Calculated properties

Compound & Symmetry & Case & Functional & Result \\
\hline
strontium nickel vanadium oxide SrNi2V2O8 & No. 148 & substitutional F on the O site (4-fold site), 1 in 32 & r2SCAN & lattice parameter along the a axis 4.975 Å; unit cell dimension c 21.53 Å; mean shortest interatomic distance from the doping site 1.815 Å; relative change in volume per atom 0.136 % \\
BiPSc2 & No. 166 & - & r2SCAN & lattice parameter along the a axis 3.928 Å; unit cell dimension c 20.26 Å \\
titanium silver sulfide Ti3Ag3S8 & No. 166 & substitutional Nb on the Ti site, 1 in 6 & r2SCAN & lattice parameter along the a axis 7.198 Å; unit cell dimension c 18.98 Å; average of the 6 shortest interatomic distances from the doping site 2.466 Å; relative change in volume per atom 0.748 % \\
hafnium zirconium titanium nitride Hf2ZrTi5N8 & No. 160 & substitutional Cr on the Ti site (site 4 of 5), 6.67% Cr & PBEsol & lattice parameter along the a axis 3.063 Å; unit cell dimension c 59.77 Å; average of the 6 shortest interatomic distances from the doping site 2.103 Å; relative change in volume per atom -0.348 % \\